Calculated properties

HSE06 run on TaTiGe (tantalum titanium germanide) (space group Fmmm) (remark: without LO-TO splitting) finished: highest optical phonon frequency at Γ = 336 cm^-1
HSE06 run on Sc2RhNi (space group P4/mmm) (remark: without LO-TO splitting) finished: highest optical phonon frequency at Γ = 319 cm^-1
SevenNet-0 (machine-learned potential) run on In-Cu-Bi compound InCu₂Bi (space group Pmmn) (remark: without LO-TO splitting) finished: highest optical phonon frequency at Γ = 202 cm^-1
PET-MAD-S 1.6 (machine-learned potential) run on AgGa2SbSe2 (space group I-4m2) (remark: without LO-TO splitting) finished: highest optical phonon frequency at Γ = 237 cm^-1